Formula, Space group, Case, Theory, Result
Al2SeO6, No. 136, -, hybrid DFT (HSE06), calculated direct band gap 3.77 eV; calculated energy gap including spin-orbit interaction 3.77 eV; calculated density 4.80 g/cc; E_hull (compound itself excluded from the hull) 58 meV/atom
LaAl2N3, No. 36, -, hybrid DFT (HSE06), calculated direct band gap 2.94 eV; calculated energy gap including spin-orbit interaction 2.76 eV
CoZr4(AsO4)6, No. 2, -, r²SCAN+U, calculated density 3.84 g/cc; E_hull (compound itself excluded from the hull) 13 meV/atom
As2SeS2, No. 14, (110)-oriented surface, r²SCAN+rVV10, specific surface energy 0.26 J/m^2